Simulation summary

When a (010)-oriented surface of monoclinic ordered In0.5Ga0.5P (Cm, #8) (4.0 Å thin film) is calculated with HISS, the calculated band gap E_g is 2.76 eV. In experiments on bulk In0.5Ga0.5P (phase not stated), the band gap is 1.86 eV (lattice-matched to GaAs; varies with ordering).

We ran HSE on the (11-20) surface of Ti6GaC (R-3) (7.7 Å film) and found that its calculated band gap E_g is 0.00 eV.

When a (110)-oriented surface of tetragonal Ni5Sc4Ca (P4/mmm, #123) (4.5 Å thin film) is calculated with HSE, the calculated band gap E_g is 0.00 eV.

When a (11-20)-oriented surface of rhombohedral La4N2O (R-3m, #166) (7.2 Å thin film) is calculated with HSE, the calculated band gap E_g is 0.00 eV.

We ran GGA-PBEsol on a (11-20)-oriented surface of rhombohedral AlYCO (R-3m, #166) (8.6 Å thin film) and found that its calculated band gap E_g is 0.75 eV.

We ran HSEsol on cubic CeCs2I6 (Fm-3m, #225) and found that its calculated band gap E_g is 1.86 eV.

We ran optB88-vdW on cubic Cu5Ti (F-43m, #216) and found that its calculated band gap E_g is 0.00 eV.

When Pb2RuBiO6 (P21/c) is calculated with PBEsol+DMFT (remark: not the ground state), the calculated band gap E_g is 0.99 eV.

When hexagonal AuCuO2 (P6_3/mmc, #194) is calculated with HSE, the calculated band gap E_g is 0.00 eV.

We ran GGA-PBEsol on the (10-10) surface of PtAs (P63/mmc) (13.4 Å film) and found that its calculated band gap E_g is 0.00 eV.

When a (010)-oriented surface of monoclinic Y6As5Bi (C2/m, #12) (6.2 Å thin film) is calculated with r²SCAN, the calculated band gap E_g is 0.00 eV.

We ran GGA-PBEsol on a (100)-oriented surface of monoclinic Sn3HgSbAs (P2_1/m, #11) (8.7 Å thin film) and found that its calculated band gap E_g is 0.00 eV.